According to r2SCAN+rVV10, one Cl2 molecule in methyl-terminated OSG (SiCOH) with Me/Si ≈ 0.67 (Si₂₇C₁₈O₄₅H₅₄ cell) (at one cell's bottleneck, centred 1.84 Å from the nearest atom of the undisturbed glass, closest contact Cl to H 2.53 Å, at the transition state) (remark: the glass is a bond-switching model; for the intact gas, which may also react with the glass; a lower path may be missing) has a maximum guest harmonic frequency in the frozen-host approximation of 550 cm^-1, a 2nd highest guest harmonic frequency in the frozen-host approximation of 180 cm^-1, a 3rd highest harmonic frequency of the guest (host atoms fixed) of 120 cm^-1, a 4th highest harmonic eigenfrequency of the guest with the glass immobilised of 80 cm^-1 and a 5th highest harmonic eigenfrequency of the guest with the glass immobilised of 80 cm^-1. According to r2SCAN+rVV10, one H2O molecule in a-SiO₂ (at one cell's bottleneck, centred 2.48 Å from the nearest atom of the undisturbed glass, closest contact H to O 1.86 Å, at the transition state) (remark: a learned potential made the glass; the gas only turns or shifts at the saddle; the barrier is only a lower bound for its path; one of the path's saddles is unconfirmed, so the barrier may be too low; the top is approximate, as no saddle converged) has a 7th highest harmonic eigenfrequency of the guest with the glass immobilised of 220 cm^-1 and a 8th highest harmonic eigenfrequency of the guest with the glass immobilised of 100 cm^-1.